Simulation summary

zinc oxide, point defect Ru_Zn, charge +2, atom: Zn with 3 O at 1.90 to 1.91 Å, 5.3 Å from the defect by HSE06 ΔSCF on r2SCAN geometries (remark: such values missed their lab check, which had only other elements) => core-level Zn 2p binding-energy shift (relative to the perfect crystal) 1.48 eV
a-InGaZnO₄ (cooling rate 3 K/ps), Zn atom (with a share of the trapped electrons; neighbours O at 1.96, 2.21 and 2.31 Å; nearest metal Zn at 2.53 Å; 1.57 Å from the defect) at an O vacancy holding one H (charge -1; as H on metal; the missing O was bonded to 2 Ga and 2 Zn; nearest metals Zn at 1.3 Å, Zn at 1.6 Å, Ga at 2.3 Å, In at 2.8 Å and Ga at 3.2 Å) by r2SCAN ΔSCF (remark: not checked against measurements; a learned potential made the glass; it may ionize in a larger cell; metals trap two of the electrons, and in HSE06 such forms are almost never as stable as charge +1; without the cell's charged background, about 0.2 eV higher per unit of positive charge) => core-level Zn 2p binding-energy shift (relative to its element's mean in the defect-free film) -0.22 eV
amorphous 1:3:6 indium-gallium-zinc oxide, Zn atom (neighbours O at 1.95, 1.98, 2.05 and 2.07 Å; nearest metal In at 3.11 Å), defect-free quenched configuration #3 by LAK ΔSCF on r2SCAN geometries (remark: not checked against measurements; a learned potential made the glass) => core-level Zn 2p binding-energy shift (relative to its element's mean in the defect-free film) -0.25 eV
amorphous 3:1:1 indium-gallium-zinc oxide, Zn atom (neighbours O at 1.96, 1.99, 2.01 and 2.38 Å; H at 1.66 Å; nearest metal Ga at 2.94 Å; 1.66 Å from the defect) at an O vacancy holding one H (charge -1; as H on metal; the missing O was bonded to 2 In and 2 Zn; nearest metals Zn at 2.0 Å, In at 2.3 Å, In at 2.4 Å, Ga at 2.5 Å and Zn at 2.6 Å) by LAK ΔSCF on r2SCAN geometries (remark: not checked against measurements; a learned potential made the glass; it may ionize in a larger cell; metals trap two of the electrons, and in HSE06 such forms are almost never as stable as charge +1; without the cell's charged background, about 0.2 eV higher per unit of positive charge) => core-level Zn 2p binding-energy shift (relative to its element's mean in the defect-free film) -0.06 eV